With DFT-r2SCAN, we obtain for GaIn2Y6P3 [C2/m] (-0.5% (010) biaxial strain) a calculated energy gap of 0.00 eV.
Calculations on Ga2AlPAs2 [I-4m2] with DFT (LDA) yield a bulk modulus of 79 GPa.
With DFT-PBEsol, we obtain for Pt5AlSn [P4/mmm] a c33 of 278.8 GPa, a c44 of 93.95 GPa, a Hill-averaged Poisson ratio of 0.329, a polycrystalline longitudinal sound velocity of 4.374 km s⁻¹, a polycrystalline transverse sound velocity of 2.209 km s⁻¹ and a θD from elastic constants of 289.6 K.
Calculations on CaCu2SiSe4 [I-42m] with TASK yield an effective mass of electrons of 0.22 m₀.
With GFN1-xTB (tight binding), we obtain for PbSi5C6 [P-4m2] a calculated energy gap of 1.90 eV.
Calculations on AgCuY2 [Amm2] with DFT (LDA) yield an electronic DOS in a window of about ±0.2 eV centered on the Fermi energy of 0.889 states/eV per atom and an average band velocity magnitude at EF of 3.161 10⁵ m/s.
Calculations on Al3GaB2Sb6 [P3m1] with PET-OMAD-S (machine-learned potential) (remark: without LO-TO splitting) yield an ω_max(Γ) of 561 cm^-1.
With DFT-r2SCAN, we obtain for ZnSn5S3Se3 [R3] (with the lattice vectors of Cd5ZnS3Se3) a lowest ω_opt(Γ) (< 0 if imaginary) of -71.65 cm^-1.